First-principles data

the rhodium tantalum oxide RhTaO4 (#65) was studied in r2SCAN meta-GGA, where its EFG tensor eigenvalue Vzz for Rh equals -2.17 ×10²¹ V/m², its electric field gradient asymmetry η at the rhodium nucleus equals 1, its EFG tensor eigenvalue Vzz for Ta equals 24.9 ×10²¹ V/m², its electric field gradient asymmetry η at the tantalum nucleus equals 0.92, its magnitude of the Ta quadrupole coupling constant equals 1912 MHz and its highest-frequency Ta NQR line equals 372 MHz.

AgTiS2 (R-3m) was studied in r2SCAN meta-GGA, where its EFG tensor eigenvalue Vzz for S equals 5.06 ×10²¹ V/m², its electric field gradient asymmetry η at the sulfur nucleus equals 0.00, its magnitude of the S quadrupole coupling constant equals 8.49 MHz and its highest-frequency S NQR line equals 4.24 MHz.

the calcium ruthenium boride CaRu2B2 (#139) was studied in r2SCAN meta-GGA, where its EFG tensor eigenvalue Vzz for Ca equals -4.84 ×10²¹ V/m², its electric field gradient asymmetry η at the calcium nucleus equals 0.00, its magnitude of the Ca quadrupole coupling constant equals 4.78 MHz, its highest-frequency Ca NQR line equals 1.02 MHz, its EFG tensor eigenvalue Vzz for Ru equals 16.9 ×10²¹ V/m² and its electric field gradient asymmetry η at the ruthenium nucleus equals 0.00.

the actinium manganese iron oxide Ac2MnFeO6 (#65) was studied in r2SCAN+U, where its EFG tensor eigenvalue Vzz for Ac equals 1.22 ×10²¹ V/m² and its electric field gradient asymmetry η at the actinium nucleus equals 0.16.